Calculated properties

crystal, symmetry, case, method, remark, work function [eV]
rhombohedral Ba₂Pd₆GaAs (barium palladium gallium arsenide), R-3m, "(11-20) slab, film 9.9 angstroms in thickness", r2SCAN meta-GGA, -, 3.8
trigonal MgScCu₂Ga₂ intermetallic, P-3m1, "(11-20) slab, film 4.2 angstroms in thickness", HSE06 hybrid DFT, -, 4.2
monoclinic TaNb₆Mo₂ intermetallic, C2/m, "(100) slab, film 9.7 angstroms in thickness", r2SCAN+SOC, -, 3.8
Y3Rh2Au3, -, "(10-10) film, about 12 Å thick (on the ordered crystal's own axes), with Ru for the outermost Rh", r2SCAN meta-GGA, -, 3.5
monoclinic Ca₃Au₄Ge₂ (calcium gold germanide), C2/m, "(001) slab, film 15.9 angstroms in thickness", r2SCAN+SOC, -, 3.6
Ti₄MnIr intermetallic, -, "(110)-oriented slab, roughly 8 Å in thickness, outermost Ir sites occupied by Cu", r2SCAN meta-GGA, -, 4.2
orthorhombic PdAg₂ intermetallic, Pnma, "(100) slab, film 11.5 angstroms in thickness", rev-vdW-DF2, -, 4.8
CaMg5Cu2, Immm, "(010) surface, 12.3 Å film", HSEsol, -, 3.4
Zr₂InN (zirconium indium nitride), -, "(11-20)-oriented slab, approximately 10 Å thick, indexed in the ordered unit cell, with Al on the outermost In sites", DFT (PBEsol), -, 3.3
Sb2Te5, -, "neutral Sb vacancy in a sheet, 35-atom cell", DFT-LDA, -, 4.4
trigonal Mg₂Ag₃In intermetallic, P-3m1, "(10-10) slab, film 8.1 angstroms in thickness", r2SCAN meta-GGA, doubtful, 3.8
Mg7In2, P-31m, "(11-20) surface, 11.0 Å film", r2SCAN+D4, -, 3.6